Calculated properties

HSE06 run on oxygen vacancy with adjacent nitrogen substitution (2 N for 2 O) close to the interface of amorphous SiO₂ on amorphous InGaZnO₄ (model 2), a-InGaZnO₄ side of interface 2, d = 0.5 Å (remark: one site in one model; one charge is only metastable; the glass itself may hold the carrier; the defect moves or rebonds away from this site; includes a wider rearrangement of the stack; this method missed its lab check) finished: ε(0/-2) − E_VBM, a-InGaZnO₄ = 3.53 eV
HISS run on interstitial H near the a-Al₂O₃/a-InGaZnO₄ interface, d = 4.5 Å from interface 1 into a-InGaZnO₄, bonding: 1 O (q = +1), 1 Ga (q = -1) (remark: one site in one model; one charge is only metastable; the H stays a proton, with its electrons on the stack's own atoms; its depth differs with its charge; the same calculation in HSE06 missed its lab check) finished: ε(+1/0) − E_VBM, a-InGaZnO₄ = 4.92 eV